First-principles data

V4AlSe8 (F-43m), (001) surface, 5.0 Å film by HSE06 hybrid DFT (remark: doubtful: the cells may be in different spin or electronic states, so their differences needn't come from the stated change) -> calculated band gap 1.3 eV
La-Y-Zn-Ga compound LaY₃Zn₃Ga (R3m) by r²SCAN-L (remark: doubtful: it includes the strain energy of another functional's geometry) -> energy of formation -0.4 eV/atom
zinc rhenium fluoride ZnReF₆ (R3̄), (112̄0) face, 7.8 Å thick film by HSE06 hybrid DFT -> calculated band gap 3.0 eV
LuRe2 (P63/mmc), (10-10) surface, 9.2 Å film by HSE06 hybrid DFT -> calculated band gap 0.0 eV